Computed values

- GaN, defect pair of Be at the Ga position and Mn at the Ga position (Be_Ga–Mn_Ga), charge -1, spin 2, about Cs symmetry, nucleus: Ga with 4 N at 1.93 to 1.95 Å, 3.19 Å from the atom with the most spin, mean of 2 alike: DFT-HSE06 (remark: the isotropic part lacks core polarization) isotropic ⁶⁹Ga hyperfine coupling a 10.5 MHz, axial ⁶⁹Ga hyperfine coupling b (A∥ = a + 2b) 0.75 MHz